We ran r2SCAN+rVV10 on Re2Cu8Al5 [P-3m1] and found that its ΔE_f is -0.1 eV/atom.
When zinc tin nitride (ZnSnN₂) [Pmc2₁] is calculated with r2SCAN+rVV10, the ΔE_f is -0.2 eV/atom.